potassium copper manganese chloride (KCuMnCl₆) (space group P312, trigonal) was studied in PBEsol+SOC, where its net moment equals 0.33 μB/atom.
La2CrIr3P4 (space group P-4m2) was studied in LAK, where its net moment equals 0.30 μB/atom.
Within hybrid DFT (HSE06), the Mn-Rh-Pb compound MnRh₂Pb₄ (space group P4/mmm, tetragonal) (remark: not the ground state) is found to have a net moment of 0.00 μB/atom.
the Co-Cu compound CoCu₅ (space group C2/m, monoclinic) was studied in OFR2, where its net moment equals 0.26 μB/atom.
Within BEEF-vdW, Cs2CrOBr5 (space group I4mm) is found to have a net moment of 0.11 μB/atom.
manganese mercury gallium carbide (Mn₄HgGaC₂) (space group P6̄m2, hexagonal) was studied in DFT (PBEsol), where its net moment equals 0.97 μB/atom.
Within DFT (r2SCAN), ordered Mg₁.₅Zn₀.₅VO₄ (space group R3̄m, rhombohedral) (uniaxially strained by +2.4% along [0001]) is found to have a net moment of 0.14 μB/atom.
Within SOGGA11, copper gallium manganese selenide (Cu₂GaMnSe₄) (space group Aem2, orthorhombic) (remark: not the ground state) is found to have a net moment of 0.52 μB/atom.
Within BLYP+SOC, CoCu2 (space group P-3m1) is found to have a net moment of 0.48 μB/atom.
the Pu-In compound PuIn₂ (space group Cmmm, orthorhombic) was studied in optB86b-vdW (remark: not the ground state), where its net moment equals 0.00 μB/atom.
strontium titanium hafnium oxide (SrTi₂HfO₆) (space group P6̄m2, hexagonal) (fixed SrAl₂HfO₆ cell) was studied in DFT (r2SCAN), where its net moment equals 0.20 μB/atom.
Ni6IrCo (space group P4/mmm) was studied in DFT (r2SCAN), where its net moment equals 0.94 μB/atom.
the U-Pd-Sn compound UPd₂Sn₂ (space group I4/mmm, tetragonal) was studied in PBEsol+SOC, where its net moment equals 0.00 μB/atom.
rubidium silver ruthenium fluoride (Rb₂AgRuF₆) (space group Fm3̄m, cubic) was studied in r2SCAN+SOC, where its net moment equals 0.10 μB/atom.
Within DFT (PBEsol), ordered Ba₀.₅Sr₀.₅Co₂O₄ (space group P3̄, trigonal) (uniaxially strained by +3% along [0001]) is found to have a net moment of 0.00 μB/atom.
AlRh₂Mn₂Ti₂Ge (space group P4̄m2, tetragonal) was studied in DFT (PBEsol), where its net moment equals 0.10 μB/atom.
Within DFT (r2SCAN), L21 AlFeCo₂ (under biaxial strain of +1.6% in the (110) plane) is found to have a net moment of 1.26 μB/atom. Measurements on unstrained AlFeCo2 (Fm-3m) find a saturation moment per atom of 1.38 μB.
the Mn-Pt-Al compound Mn₂PtAl₃ (space group Pmmm, orthorhombic) (up-up-down-down spin configuration) was studied in DFT (r2SCAN) (remark: doubtful: it relaxed to a cell whose proportions differ from the given one's by over 8%), where its net moment equals 0.00 μB/atom.
TiAlCo2 (space group P4/mmm) was studied in DFT (PBEsol), where its net moment equals 0.16 μB/atom. Measurements on TiAlCo2 (L2_1, Fm-3m) find a saturation moment per atom of 0.175 μB.
Within DFT (r2SCAN), the Fe-Ir compound Fe₅Ir (space group Amm2, orthorhombic) (remark: doubtful) is found to have a net moment of 2.24 μB/atom.
Within hybrid DFT (HSE06), wolframite nickel tungsten oxide (under biaxial strain of +1% in the (010) plane) is found to have a net moment of 0.33 μB/atom.
zirconium vanadium selenide (Zr₃VSe₈) (space group R3̄m, rhombohedral) was studied in rVV10+SOC, where its net moment equals 0.10 μB/atom.
Within DFT (r2SCAN), C₄H₁₀Br₂CuN₁₀ (space group P1̄, triclinic) is found to have a net moment of 0.04 μB/atom.
Within PBEsol+U, Gd3ZrO (space group P-4m2) is found to have a net moment of 0.00 μB/atom.
Within DFT (PBEsol), the Fe-Mn-Pt compound FeMn₃Pt₃ (space group P1, triclinic) is found to have a net moment of 0.00 μB/atom.
UCu2P2O10 (space group C2/m) (+3% biaxial strain in the (010) plane) was studied in hybrid DFT (HSE06), where its net moment equals 0.00 μB/atom.
the Co-Sn compound Co₇Sn (space group Fm3̄m, cubic) was studied in r2SCAN+SOC, where its net moment equals 1.47 μB/atom.
MoNa₂OCl₅ (space group I4mm, tetragonal) was studied in hybrid DFT (HSE06), where its net moment equals 0.11 μB/atom.
the Pd-Ni compound Pd₂Ni (space group I4/mmm, tetragonal) (spins antiparallel between neighbouring (110) planes) was studied in DFT (PBEsol), where its net moment equals 0.00 μB/atom.
Within AM05, magnesium vanadium oxide (Mg₄VO₅) (space group I4/m, tetragonal) (parallel spin alignment) is found to have a net moment of 0.30 μB/atom.
Within DFT (PBEsol), titanium vanadium fluoride (TiVF₆) (space group I4/mmm, tetragonal) is found to have a net moment of 0.00 μB/atom.
Within DFT (PBEsol), the Ni-Co-Ga compound Ni₃Co₃Ga₂ (space group Pmmm, orthorhombic) (under biaxial strain of +3.6% in the (001) plane) is found to have a net moment of 0.61 μB/atom.